Calculations on Hf2Zr3O10 (space group R-3m) (at 10 GPa) with DFT-PBE yield a dilatation ΔV/V of -3.737 %. With DFT-PBE, we obtain for Ba2ZrTiO6 (space group P4/mmm) (at 10 GPa) a dilatation ΔV/V of -5.577 %. With DFT-PBE, we obtain for Mo2CoNiP2 (space group P-62m) (at 1.5 GPa) a dilatation ΔV/V of -0.600 %. With DFT-PBE, we obtain for Ni2HgSi (space group P4/mmm) (at 12 GPa) a dilatation ΔV/V of -7.034 %. With DFT-PBE, we obtain for Ge2Pb3Si (space group P3m1) (at 0.5 GPa) a dilatation ΔV/V of -1.296 %. Calculations on ordered Zr0.5Ti0.5S2 (space group P-4m2) (at 16 GPa) with DFT (LDA) yield a dilatation ΔV/V of -11.00 %. Calculations on AgI2Rb (space group P-3m1) (at 2 GPa) with DFT-PBEsol yield a dilatation ΔV/V of -6.934 %. Calculations on paraelectric lithium niobate (at 4 GPa) with DFT-PBEsol yield a dilatation ΔV/V of -2.427 %.